Calculated properties

Compound & Space group & System & Method & Remark & ε(0) & experimental value \\
\hline
rhombohedral NaGaO$_{2}$ & R-3m, No. 166 & under biaxial strain of +3% in the (0001) plane, other dimensions fixed & DFT (r2SCAN) & - & 12.5 & - \\
Be3Zn2SeTe4 & R3m & -2.25% uniaxial strain along [11-20], other dimensions held & DFT-PBEsol & doubtful & 9.5 & - \\
K2Li2PtO4 & C2/m & - & DFT (r2SCAN) & - & 9.3 & - \\
tetragonal FrCsAt$_{2}$ & P4/mmm, No. 123 & under biaxial strain of -1.6% in the (001) plane & DFT-PBEsol & - & 7.8 & - \\
rhombohedral LuCuO$_{2}$ & R-3m, No. 166 & - & DFT-PBEsol & - & 11.3 & - \\
orthorhombic Be$_{2}$PN$_{3}$ & Cmc2$_{1}$, No. 36 & - & DFT-PBEsol & - & 8.9 & - \\
tetragonal Mg$_{2}$PAt & I-42d, No. 122 & - & DFT-PBEsol & - & 10.1 & - \\
monoclinic TeO$_{2}$ & C2, No. 5 & - & DFT (r2SCAN) & doubtful: it relaxed to a cell whose proportions differ from the given one's by over 8% & 17.4 & TeO2 (P41212): static permittivity = 23.4 (single crystal, 298 K) \\
monoclinic Sr$_{2}$CaSnSe$_{4}$ & P2/m, No. 10 & - & DFT-PBEsol & - & 19.9 & - \\
Sr2CdH6 & Fm-3m & - & DFT-PBEsol & doubtful & 25.5 & - \\
tetragonal Mg$_{2}$CdZnO$_{4}$ & P-4m2, No. 115 & - & DFT-PBEsol & - & 8.2 & - \\
Cs2NaInH6 & Fm-3m & at 4.5 GPa & r2SCAN+D3(BJ)-ATM & - & 8.1 & - \\